orthorhombic pentatantalum trisilicide (Fmmm, No. 69), neutral vacancy on the Si sublattice (9-fold site), periodic cell with 32 atoms / DFT (PBE) / DOS near EF (about ±0.4 eV): 0.359 states/eV per atom
monoclinic Ga₃Sn (Cm, No. 8), substitutional Cd on the Ga site (site 1 of 3), sublattice concentration 1/24 / DFT (PBEsol) / DOS near EF (about ±0.4 eV): 0.304 states/eV per atom
monoclinic CN₂Nb₂Ta (C2, No. 5), biaxially strained by +2.4% in the ordered crystal's own (100) plane / revTPSS / DOS near EF (about ±0.4 eV): 0.415 states/eV per atom
tetragonal Bi₂Pd (I4/mmm, No. 139), neutral Bi-on-Pd antisite defect, 27-atom supercell at -1.2% (001) epitaxial strain / r²SCAN+SOC / DOS near EF (about ±0.4 eV): 0.447 states/eV per atom
delta-WN (P-6m2), neutral W vacancy, 36-atom cell / DFT (PBE) / DOS near EF (about ±0.4 eV): 0.436 states/eV per atom
trigonal NbSe₃TeW (P3m1, No. 156), substitutional vanadium on the Nb site, sublattice concentration 1/4 / PBE+D3(BJ) / DOS near EF (about ±0.4 eV): 0.388 states/eV per atom / spin polarisation near the Fermi level: -14.86 % / total magnetic moment per cell: 3.188 μB / largest on-site spin moment: 1.121 μB
cubic BiPtTe (P2₁3, No. 198), substitutional Br on the Te site, sublattice concentration 1/8 / DFT-LDA / DOS near EF (about ±0.4 eV): 0.437 states/eV per atom
monoclinic Si₃Sn (Cm, No. 8), substitutional Al on the Sn site (site 1 of 3), doped with 11.1% aluminum / DFT (PBE) / DOS near EF (about ±0.4 eV): 0.101 states/eV per atom
monoclinic CN₃Nb₂W₂ (Pm, No. 6) / r²SCAN+rVV10 / DOS near EF (about ±0.4 eV): 0.214 states/eV per atom
tetragonal Au₂LaSi₂ (I4/mmm, No. 139), substitutional Pt on the Au site, sublattice concentration 1/10 / DFT (PBE) / DOS near EF (about ±0.4 eV): 0.311 states/eV per atom
WTiIr2O8 (Immm), neutral H interstitial, 24-atom cell / DFT (PBE) / DOS near EF (about ±0.4 eV): 0.278 states/eV per atom
hexagonal HfSTe (P6̄m2, No. 187), neutral vacancy on the Te sublattice, periodic cell with 24 atoms / optB88-vdW / DOS near EF (about ±0.4 eV): 0.504 states/eV per atom
tetragonal NZr₂ (P4₂/mnm, No. 136), substitutional O on the N site, doped with 12.5% oxygen / r2SCAN meta-GGA / DOS near EF (about ±0.4 eV): 0.453 states/eV per atom
orthorhombic Be₂CaGe₂ (Cmme, No. 67) / revPBE / DOS near EF (about ±0.4 eV): 0.147 states/eV per atom
Zr2HfNbO8 (I-42m) / rSCAN (remark: doubtful) / DOS near EF (about ±0.4 eV): 0.327 states/eV per atom
HfZr3NbN5 (Cm), neutral Zr vacancy (site 3 of 3), 30-atom cell / LAK / DOS near EF (about ±0.4 eV): 0.280 states/eV per atom
monoclinic Ge₇Mo₄Si (Pm, No. 6), substitutional Al on the Ge site (site 6 of 7), doped with 14.3% aluminum / DFT (PBEsol) / DOS near EF (about ±0.4 eV): 0.281 states/eV per atom
TaMoSe4 (P-6m2), W substituting for Mo, 1 in 4 / optB88-vdW / DOS near EF (about ±0.4 eV): 0.369 states/eV per atom
hexagonal CuLaSi (P6₃/mmc, No. 194), substitutional Zn on the Si site, sublattice concentration 1/8 / DFT (PBEsol) / DOS near EF (about ±0.4 eV): 0.710 states/eV per atom
trigonal Se₂TaTe₂W (P3m1, No. 156), substitutional Br on the Se site (next to 3 Ta), +2% biaxial strain in the (0001) plane, 1/8 doping / DFT-LDA / DOS near EF (about ±0.4 eV): 0.272 states/eV per atom
cubic titanium monohydride (Fm3̄m, No. 225) / r2SCAN meta-GGA / DOS near EF (about ±0.4 eV): 0.745 states/eV per atom
simple cubic silicon / DFT (PBE) / DOS near EF (about ±0.4 eV): 0.475 states/eV per atom
BiSb3Te6 (Cm), neutral Bi-on-Sb antisite (site 3 of 3), 30-atom cell / r2SCAN meta-GGA / DOS near EF (about ±0.4 eV): 0.115 states/eV per atom
tetragonal Ba₅Si₃ (P4/ncc, No. 130), neutral N interstitial, periodic cell with 32 atoms / DFT (PBEsol) (remark: doubtful: the average over energy may be far from the value at the Fermi level itself, and can even change the other way) / DOS near EF (about ±0.4 eV): 0.620 states/eV per atom